| Compound | Space group | Theory | Result |
|---|---|---|---|
| orthorhombic YSeBr | Pmmn, No. 59 | r²SCAN+rVV10 | ⟨V_Bader⟩(Y) 15.0 Å³; ⟨V_Bader⟩(Se) 36.6 Å³; ⟨V_Bader⟩(Br) 39.8 Å³ |
| orthorhombic BiY₃Sb₂ | Immm, No. 71 | r²SCAN+rVV10 | ⟨V_Bader⟩(Y) 17.0 Å³; ⟨V_Bader⟩(Bi) 43.7 Å³; ⟨V_Bader⟩(Sb) 42.8 Å³ |